the praseodymium ruthenium silicide PrRuSi [No. 129] was studied in r2SCAN, where its reflectivity for light of wavelength 450 nm equals 46 %, its reflectivity for light of wavelength 550 nm equals 48 %, its reflectivity for light of wavelength 633 nm equals 41 % and its reflectivity for light of wavelength 650 nm equals 41 %.